First-principles data

Q: What does r2SCAN on HSE06 geometries give for the Pd_Al defect in w-aluminum nitride (charge -2, spin 1/2, about Cs symmetry, nucleus: Al with 4 N at 1.81 to 1.91 Å, 3.2 Å from the atom with the most spin) (remark: the isotropic part lacks core polarization)?
A: The isotropic hyperfine parameter a for ²⁷Al is 3.06 MHz and the ²⁷Al anisotropic hyperfine constant b (A∥ = a + 2b) is 0.50 MHz.